Simulation summary

When gaseous Al(NH3)⁻ (triplet, in loosely held pieces, anion of: amminealuminium) is calculated with B2GP-PLYP-D3(BJ)//ωB97X-D3(BJ) (remark: the singlet is spin-contaminated, so the true gap is probably about twice this), the E(singlet) − E(triplet) is 0.13 eV. We ran r2SCAN-D4//ωB97X-D3(BJ) on gaseous NbFCl⁻ (triplet, anion of: chlorofluoroniobium) (remark: the singlet is spin-contaminated, so the true gap is probably about twice this; a ground state's spin is unsure) and found that its E(singlet) − E(triplet) is -0.01 eV. We ran B2GP-PLYP-D3(BJ)//ωB97X-D3(BJ) on gaseous W(CO)(PH3) (name: carbonyl(phosphine)tungsten) (remark: the singlet is spin-contaminated, so the true gap is probably about twice this) and found that its E(singlet) − E(triplet) is 0.26 eV. We ran PBE0-D3(BJ)//ωB97X-D3(BJ) on gaseous MoF2(OH)⁺ (triplet, cation of: difluoro(hydroxo)molybdenum) (remark: the singlet is spin-contaminated, so the true gap is probably about twice this) and found that its E(singlet) − E(triplet) is 0.31 eV. When gaseous TaHCl3⁻ (triplet, anion of: trichlorohydridotantalum) is calculated with ωB97M-V//ωB97X-D3(BJ) (remark: the singlet is spin-contaminated, so the true gap is probably about twice this), the E(singlet) − E(triplet) is 0.29 eV. We ran r2SCAN-D4//ωB97X-D3(BJ) on gaseous SeI⁺ (triplet, cation of: selenium monoiodide) (remark: the singlet is spin-contaminated, so the true gap is probably about twice this) and found that its E(singlet) − E(triplet) is 0.26 eV. When gaseous ReF4⁻ (triplet, anion of: rhenium tetrafluoride) is calculated with B2GP-PLYP-D3(BJ)//ωB97X-D3(BJ) (remark: the singlet is spin-contaminated, so the true gap may differ much; a ground state's spin is unsure), the E(singlet) − E(triplet) is 0.43 eV. When gaseous Ni(NMe2)⁻ (triplet, anion of: (dimethylamido)nickel) is calculated with PBE0-D3(BJ)//ωB97X-D3(BJ) (remark: the singlet is spin-contaminated, so the true gap is probably about twice this; a ground state's spin is unsure), the E(singlet) − E(triplet) is 0.24 eV.